Computed values

* non-crystalline InGaZnO4, O atom (neighbours Ga at 1.90 Å (which has 4 O), In at 2.12 Å (5 O), In at 2.30 Å (5 O), In at 2.59 Å (6 O); 3.93 Å from the defect) at an O vacancy (charge +2; the missing O was bonded to 1 In, 1 Ga and 1 Zn; nearest metals In at 2.2 Å, Ga at 2.4 Å, Zn at 2.7 Å, Zn at 2.8 Å and In at 3.2 Å): DFT (r2SCAN) (remark: not checked against measurements; a learned potential made the glass; without the cell's charged background, about 0.2 eV higher per unit of positive charge; with the core hole its sign may differ) O 1s BE shift (initial state only) vs. mean O BE of the defect-free film 0.71 eV, initial-state O 1s core-level binding energy shift relative to the same atom in the defect-free structure 1.15 eV